Simulation summary

Within r2SCAN, the (103) surface of ErNiZnSi₂ [I4̄m2, #119] (ISPIN = 1) is found to have an E_surf of 1.41 J m-2.

Within r2SCAN, the (001) surface of Sc₃InO₂ [Pmmn, #59] is found to have an E_surf of 1.06 J m-2.

Within r2SCAN+rVV10, the (201) surface of Ag2Mg5Cd3I18 [C2] (remark: perhaps lowered by a distortion) is found to have an E_surf of 0.20 J m-2.

The (010) surface of Zn2BeSe3 [Imm2] was studied in r2SCAN+rVV10, where its E_surf equals 0.57 J m-2.

Within r2SCAN, the (100) surface of GeB2As4O11 [C2] is found to have an E_surf of 0.49 J m-2.

Within r2SCAN, the (112̄0) surface of MoCrC₂ [P6̄m2, #187] (ISPIN = 1) is found to have an E_surf of 3.43 J m-2.

Within r2SCAN, the (01-13) surface of Er2Hg3Ga [P3m1] is found to have an E_surf of 1.04 J m-2.

Within r2SCAN+rVV10, the (111) surface of TlTe [Fm-3m] is found to have an E_surf of 0.44 J m-2.